cubic barium zirconate (#221), Li at the Zr position (Li_Zr), 1/8 substitution | PBEsol | substitution energy 11.15 eV
rock-salt ZrC (Fm-3m), Na substituting for Zr, 1 in 16 | HSE06 | substitution energy 8.10 eV
YPd3AuB (#191), Hf at the Y position (Hf_Y) (18-fold site), 1/6 substitution | r2SCAN-L (remark: doubtful: it includes the strain energy of another functional's geometry) | substitution energy 1.77 eV
LaScNi4 (#216), Ta at the Sc position (Ta_Sc), 1/4 substitution | r2SCAN+rVV10 | substitution energy 2.08 eV
Zr4CuP (#124), B at the P position (B_P), 1/4 substitution | PET-OMAD-S (machine-learned potential) | substitution energy 2.07 eV
Ge7C (#25), Mn at the Ge position (Mn_Ge) (site 1 of 5), 1/56 substitution | PBEsol | substitution energy 1.52 eV
YPdTl (#157), Au at the Tl position (Au_Tl), 1/9 substitution | SOGGA (remark: doubtful: it includes the strain energy of another functional's geometry) | substitution energy -0.21 eV
Bi2InSb3Te9 (#156), Zr at the Bi position (Zr_Bi) (site 1 of 2), 1/6 substitution | LDA (remark: doubtful: it includes the strain energy of another functional's geometry) | substitution energy -1.43 eV
ScPtIn2 (#63), Ga at the In position (Ga_In), 1/16 substitution | r2SCAN | substitution energy -0.21 eV
BiAs2S4 (#1), Te at the As position (Te_As) (site 4 of 4), 1/8 substitution | r2SCAN+D3(BJ)-ATM | substitution energy 0.76 eV
Ca2MgAg3 (#164), Ta at the Ca position (Ta_Ca) (site 2 of 3), 1/12 substitution | SOGGA (remark: doubtful: it includes the strain energy of another functional's geometry) | substitution energy 2.01 eV
CaPdBN (#129), Sr at the Ca position (Sr_Ca), 1/16 substitution | rVV10 (remark: doubtful: it includes the strain energy of another functional's geometry) | substitution energy 0.31 eV
SiGe (#91), Sb at the Si position (Sb_Si), 1/32 substitution | PBEsol (remark: doubtful) | substitution energy 0.77 eV
Lu2Si2O7 (P21/m), N substituting for O (site 5 of 5), 1 in 28 | HSE06 | substitution energy 5.48 eV
V5B2Ge (Fmmm), Zn substituting for Ge, 1 in 4 | r2SCAN | substitution energy 2.22 eV
SnPt4S10 (#2), Rh at the Pt position (Rh_Pt) (site 2 of 2), 1/8 substitution | HSE06 (remark: doubtful: it includes the strain energy of another functional's geometry) | substitution energy 0.51 eV